ThSc3As4 (thorium scandium arsenide) (space group Pm-3m, No. 221), strontium substituting for thorium, substituted fraction x = 1/4
functional: r²SCAN
ΔE_sub: 0.87 eV

wurtzite AlN (space group P63mc), neutral Al vacancy, 36-atom cell, Al-rich
functional: MACE-MPA-0 (machine-learned potential)
formation enthalpy: 8.36 eV

C2Hf3N3SiZr3 (space group Cm, No. 8)
functional: r²SCAN
N(E) within ~0.4 eV of EF: 0.258 states/eV per atom

tellurium (Te) (space group P3121, No. 152), (0001) face, d_slab = 10.0 Å
functional: LDA
surface energy σ: 0.55 J/m²

Ge8Si7Sn (space group I-4m2, No. 119), neutral germanium antisite on the silicon site (site 1 of 2), 32 atoms/cell
functional: r²SCAN
average outward displacement of the defect's nearest neighbors: 0.038 Å
largest displacement of a host atom: 0.040 Å

(11-20)-oriented CN2NbW2 surface (space group P-6m2, No. 187), d_slab = 5.8 Å
functional: PBE
calculated VBM–CBM gap: 0.00 eV

Mg-Pb compound MgPb (space group Pmma, No. 51), (100) face, d_slab = 10.7 Å
functional: PBE+D3(BJ)
calculated VBM–CBM gap: 0.00 eV

HfZrO4 (space group P21/m)
functional: HSE06@PBE
calculated VBM–CBM gap: 6.25 eV

In2PAs (space group Cm)
functional: r²SCAN
enthalpy of formation: -0.38 eV per atom

WIrO4 (tungsten iridium oxide) (space group Cmmm, No. 65)
functional: PET-OMAD-S (machine-learned potential)
remark: without LO-TO splitting
highest-frequency Γ mode without LO–TO splitting: 747 cm^-1

15R-zinc(II) sulfide (space group R3m, No. 160), phosphorus substituting for sulfur (site 4 of 5), substituted fraction x = 1/20
functional: r²SCAN
remark: doubtful: the moment doesn't fit the electron count, so bands are partly filled on this k-mesh
total spin moment per cell: 0.778 μ_B
largest single-site spin moment (m_max): 0.194 μ_B

(111)-oriented antifluorite dipotassium telluride surface, d_slab = 9.5 Å
functional: HSE06@PBE
ionization potential: 4.04 eV

(100)-oriented GeO4Sn surface (space group P-421m, No. 113), d_slab = 4.6 Å
functional: PBE+D3(BJ)
ionization potential: 8.21 eV

(100)-oriented tetragonal strontium hafnium oxide surface (space group I4/mcm, No. 140), d_slab = 5.8 Å
functional: PBE
mean nearest-neighbor separation: 2.101 Å
vertical distance between the film's topmost and bottommost nuclei: 4.755 Å
shortest interatomic distance: 1.935 Å

N8Si5Zr (space group I-4, No. 82), neutral nitrogen monovacancy (next to 3 Si), 28 atoms/cell
functional: PBE
total spin moment per cell: 1 μ_B
largest single-site spin moment (m_max): 0.076 μ_B

2H-carborundum (space group P63mc, No. 186)
functional: HSE06
calculated minimum direct band gap: 5.088 eV
measured: SiC (3C, F-43m): smallest direct gap = 6.0 eV (298 K)